orthorhombic VRu2Ir (Ama2)
functional: r2SCAN
electrons per atom (filled shells, V 3d): 3.8
band centre from the Fermi level (filled shells, V 3d): -2.09 eV
electrons per atom (filled shells, Ru 4d): 7.2
band centre from the Fermi level (filled shells, Ru 4d): -2.90 eV
electrons per atom (filled shells, Ir 5d): 7.8
band centre from the Fermi level (filled shells, Ir 5d): -3.64 eV

rhombohedral CsRb2UF6 (R3)
functional: r2SCAN+U
electrons per atom (filled shells, U 5f): 3.2
band centre from the valence band top (filled shells, U 5f): -0.09 eV
electrons per atom (filled shells, F 2p): 5.6
band centre from the valence band top (filled shells, F 2p): -6.37 eV

monoclinic BaV2TeO8 (C2/m)
functional: r2SCAN
electrons per atom (filled shells, Te 5p): 1.5
band centre from the valence band top (filled shells, Te 5p): -6.33 eV
electrons per atom (filled shells, O 2p): 4.9
band centre from the valence band top (filled shells, O 2p): -3.45 eV

Sr2Pt3AuGe4 (P-4m2)
functional: r2SCAN
electrons per atom (filled shells, Pt 5d): 9.1
band centre from the Fermi level (filled shells, Pt 5d): -3.70 eV
electrons per atom (filled shells, Au 5d): 9.6
band centre from the Fermi level (filled shells, Au 5d): -5.25 eV
electrons per atom (filled shells, Ge 4s): 1.6
band centre from the Fermi level (filled shells, Ge 4s): -8.92 eV